First-principles data

Formula; Space group; Method; Result
Cs5CuPoO2; P4/mmm; HSE06; theoretical band-gap energy 1.80 eV
Ta3Nb2Au; P4/mmm; r2SCAN; V/N 17.9 Å3/atom
ordered InI₀.₂₅Br₀.₂₅Cl₀.₅; #10; r²SCAN+rVV10; "hole effective mass along b 0.23 m₀; hole eff. mass (3° from bc-plane normal) 0.30 m₀; hole effective mass mh* at 3° from [001] 0.56 m₀"
Ti₅Mn₄Ga; #123; r2SCAN; ΔEf -0.22 eV atom⁻¹
VMoO2; Pc; r²SCAN+U; "V–O nearest-neighbor distance 2.00 Å; Mo–O nearest-neighbor distance 2.12 Å"
ScMnCu₄Ga₂; #123; r2SCAN; "mean Bader charge on scandium atoms 1.50 e; mean Bader charge on manganese atoms 0.70 e; mean Bader charge on copper atoms -0.47 e; mean Bader charge on gallium atoms -0.16 e"
Ba₂Cu(BO₃)₂; #12; r²SCAN+U; ΔEf -2.67 eV atom⁻¹
Na2BeSe2; Ibam; r2SCAN; "energy above the ground-state hull 0.0 meV/atom; atomization energy per atom 3.36 eV atom⁻¹; theoretical density 3.36 g/cm³"
NaAgHgBr₄; #74; r²SCAN+SOC; "valence-band spin splitting Δv 0.00 meV; valence-band linear Rashba/Dresselhaus spin-splitting coefficient 0.00 eV Å; energy separation of the spin-split conduction bands 0.00 meV; conduction-band spin-splitting coefficient α 0.00 eV Å"
La₂Y₃Co₂; #12; r2SCAN; "Co 3d orbital occupancy per atom 8.0; barycentre of the filled part of the Co 3d band referenced to the Fermi energy -1.95 eV"
LaCu4In8; I4/mmm; r2SCAN; "imaginary dielectric function ε2 (interband only) at 0.5 eV 101; imaginary dielectric function ε2 (interband only) at 0.75 eV 76; imaginary dielectric function ε2 (interband only) at 1 eV 74; imaginary dielectric function ε2 (interband only) at 1.25 eV 55; imaginary dielectric function ε2 (interband only) at 1.5 eV 41; imaginary dielectric function ε2 (interband only) at 2 eV 27"
Rh5CuZn6; Immm; r2SCAN; ρλ figure of merit along the worst transport axis 13.5 ×10⁻¹⁶ Ω m²
Cs₂EuI₄; #139; r²SCAN+rVV10; "size of the spin moment per europium atom with spin-orbit interaction included 6.88 μ_B; total spin mag. moment incl. SO coupling 6.98 μB per formula unit"
Ba₇BiSe₅; #63; r²SCAN+rVV10; "Se 4p orbital occupancy per atom 5.5; barycentre of the filled part of the Se 4p band referenced to the Fermi energy -3.33 eV"
Mg₅IrAg; #123; r2SCAN; "Mg–Ir nearest-neighbor distance 2.69 Å; first-neighbor distance r(Mg–Mg) 2.78 Å; Mg–Ag nearest-neighbor distance 2.95 Å"
Rb₂NiPd₃F₁₂; #5; r²SCAN+U; V/N 16.4 Å3/atom
ScTiN₂; #123; r2SCAN; "color coordinate L* 49; CIE 1976 a* coordinate 6; color parameter b* -6; chroma C* 9"
(H₃O)(H₂)Cl·2H₂O; #9; r²SCAN+rVV10; ΔEf -0.87 eV atom⁻¹
LiCrP₂Se₆; #5; r²SCAN+rVV10; "avg. Bader vol. (Li) 3.7 Å³; avg. Bader vol. (Cr) 11.0 Å³; avg. Bader vol. (P) 14.6 Å³; avg. Bader vol. (Se) 30.6 Å³"
Ta₅GaSi₂; #140; r2SCAN; DOS(EF) (with SOC) 0.15 per eV per atom
RbIn₂NpCl₆; #146; HSE06; theoretical minimum direct band gap 3.61 eV
Sr₂LaGaSe₅; #36; r²SCAN+rVV10; VB1–VB2 splitting 0.00 eV
Nb₄GaGeC₂; #187; r2SCAN; "dip position in the reflection spectrum 520 nm; reflectivity at the dip 46 %"
BiAsSe₃; #160; r²SCAN+rVV10; "elastic shear modulus 20.1 GPa; elastic modulus (E) 51.0 GPa; Poisson's ratio 0.27; theoretical density 6.66 g/cm³; K 32.9 GPa; universal elastic anisotropy index 1.1"
C₁₆H₂₂La₂O₁₄P₄; #2; r²SCAN+rVV10; "C44 14.4 GPa; C55 18.4 GPa; C66 16.2 GPa; C14 2.6 GPa; C15 -3.9 GPa; C16 -3.6 GPa"
Ni₇Rh; #225; r2SCAN; "reflectance (λ = 450 nm) 73 %; reflectance (λ = 550 nm) 71 %; reflectance (λ = 633 nm) 69 %; reflectance (λ = 650 nm) 69 %"
Sr₂CaP₄; #43; r²SCAN+rVV10; V/N 24.6 Å3/atom
AuSn₄Sb; #63; r2SCAN; "Au 5d partial density of states at the Fermi level per eV per Au atom 0.089; Sn 5s partial density of states at the Fermi level per eV per Sn atom 0.065; Sn 5p partial density of states at the Fermi level per eV per Sn atom 0.37; Sb 5s partial density of states at the Fermi level per eV per Sb atom 0.042; Sb 5p partial density of states at the Fermi level per eV per Sb atom 0.54"
Ca₂Ni₄PdAs₃; #115; r2SCAN; "color coordinate L* 78; CIE 1976 a* coordinate 2; color parameter b* 5; chroma C* 6"
Cs₃IO₅; #63; r2SCAN; "C44 11.7 GPa; C55 18.8 GPa; C66 15.7 GPa"
K₄FeP₂S₈; #2; r²SCAN+rVV10; total magnetic moment per atom 0.13 Bohr magnetons per atom
Na₅AgBr₆; #12; r²SCAN+rVV10 shifted to the HSE06 gap; "long-wavelength refractive index 1.76; ion-clamped dielectric constant 3.09; refractive index at a wavelength of 589 nm 1.79; Δn(λ → ∞) 0.001; Δn(589 nm) 0.001; reciprocal dispersive power 34"